Q: What does HSEsol give for a RhNi(100) slab (space group I41/amd, no. 141) (9.0 Å thick) (remark: doubtful: the cells may be in different spin or electronic states, so their differences needn't come from the stated change)?
A: The electron work function is 5.2 eV.

Task: estimate the SG4 result for a BaAu2GaAl(100) slab (space group I-4m2, no. 119) (6.7 Å thick).
Answer: electron work function 3.2 eV

Q: What does HSE give for the (110) surface of Mg3ZrPt2 (space group Pmc21) (7.4 Å film)?
A: The electron work function is 3.7 eV.

Task: estimate the GGA-PBEsol result for a Cr2Al3(001) slab (space group P4132, no. 213) (11.3 Å thick) (remark: doubtful).
Answer: electron work function 4.3 eV

Task: estimate the optB88-vdW result for a film, in (111) orientation, of SrTl3 (ca. 8 Å thick).
Answer: electron work function 3.6 eV

Q: What does HISS give for a Pt5Au(110) slab (space group P4/mmm, no. 123) (3.9 Å thick)?
A: The electron work function is 5.9 eV.

Q: What does optB88-vdW give for a Ti3Mo(110) slab (space group Imma, no. 74) (4.5 Å thick)?
A: The electron work function is 4.0 eV.

Task: estimate the HSE result for a Co3PtNi3(0001) slab (space group P63/m, no. 176) (4.1 Å thick).
Answer: electron work function 4.4 eV

Q: What does HSE give for a film, in (110) orientation, of MnRhTe (thickness ≈ 11 Å, indices referred to the ordered cell, Cd substituted for the outermost Mn)?
A: The electron work function is 4.4 eV.

Q: What does r²SCAN give for a (110) film of MoNi2Zn (about 7 Å thick)?
A: The electron work function is 4.5 eV.

Task: estimate the r²SCAN result for a Sc4AsTe4(010) slab (space group C2/m, no. 12) (4.0 Å thick).
Answer: electron work function 4.1 eV

Task: estimate the HSE result for the (100) surface of Hf2RuGe2 (space group P4/mbm) (9.6 Å film).
Answer: electron work function 4.2 eV

Q: What does HISS give for a ScZnIn(11-20) slab (space group P63mc, no. 186) (6.7 Å thick)?
A: The electron work function is 4.3 eV.

Task: estimate the GGA-PBEsol result for the (110) surface of Ir2InGa (space group P4/mmm) (10.5 Å film).
Answer: electron work function 4.9 eV

Q: What does r2SCAN+SOC give for the (001) surface of Y2CuTe (space group Cmcm) (8.7 Å film)?
A: The electron work function is 3.2 eV.

Task: estimate the HSE result for a TiV2C2(010) slab (space group Immm, no. 71) (6.0 Å thick).
Answer: electron work function 3.8 eV

Q: What does optB88-vdW give for a TaMoN(101) slab (space group P4/nmm, no. 129) (8.6 Å thick)?
A: The electron work function is 4.4 eV.

Task: estimate the r²SCAN result for a MnFe5Co2(010) slab (space group Cmm2, no. 35) (5.9 Å thick) (remark: doubtful: the cell isn't fully relaxed).
Answer: electron work function 4.8 eV

Q: What does HSE give for a film, in (100) orientation, of Ti2Pt (about 8 Å thick, with silver in place of the outermost platinum)?
A: The electron work function is 3.7 eV.

Task: estimate the r2SCAN+rVV10 result for the (100) surface of Rh3Sn (space group I4/mmm) (5.9 Å film).
Answer: electron work function 4.8 eV

Q: What does HSE give for a RuNi2Cu(11-20) slab (space group R3m, no. 160) (5.1 Å thick)?
A: The electron work function is 4.1 eV.

Task: estimate the DFT-LDA result for a V3B4(010) slab (space group Immm, no. 71) (6.0 Å thick).
Answer: electron work function 4.9 eV

Task: estimate the GGA-PBEsol result for the (100) surface of Ba2Mg6In (space group C2/m) (21.2 Å film).
Answer: electron work function 2.7 eV

Task: estimate the r²SCAN result for the (110) face of tungsten dioxide (WO2) (space group Fm-3m, no. 225) (8.6 Å thick).
Answer: electron work function 4.1 eV
In the lab, WO2 (P21/c) shows a work function of 4.95 eV.